formula & space group & system & theory & remark & result & lab value \\
\hline
Co$_2$Ir & I4/mmm & - & SCAN & - & mean density of states in a window of roughly ±0.4 eV centred on E$_F$ 1.058 states/eV per atom; maximum atom-resolved spin moment 1.894 μB & - \\
CdCoBr$_4$ & - & freestanding sheet, biaxial in-plane strain ε = -2% & PBE & doubtful & calculated energy band gap 0.49 eV & - \\
zinc-blende AlP & F-43m & +1.5% biaxial strain in the (001) plane & r2SCAN & - & lowest zone-center optical phonon frequency (negative if imaginary) 428.0 cm^-1 & - \\
InGa$_3$Al$_2$N$_6$ & R3 & ε$_{biax}$ = +3% in the (0001) plane & PBEsol & - & lattice constant a 5.739 Å; cell length c 15.33 Å; mass density 5.262 g cm⁻³; mean nearest-neighbor separation 1.955 Å; shortest Ga–neighbor distance in the first coordination shell 1.965 Å; distance from gallium to the furthest atom in its first coordination sphere 2.034 Å & - \\
bismuth antimonide (BiSb) & P4/mmm & - & PET-OMat-S (machine-learned potential) & - & ΔH$_f$ 0.08 eV/atom & - \\
HfTaNbN3 & I4mm & on the lattice of HfTaNbC3 & SCAN & - & mean density of states in a window of roughly ±0.2 eV centred on E$_F$ 0.346 states/eV per atom & - \\
face-centered cubic nickel & - & - & PBEsol & - & magnetization M 0.65 Bohr magnetons per atom & saturation moment per atom = 0.606 μB (at absolute zero) \\
CdGeI4 & Pm & -2.25% uniaxial strain along [010], other dimensions held & PBE+D3(BJ) & - & calculated direct band gap 2.177 eV & - \\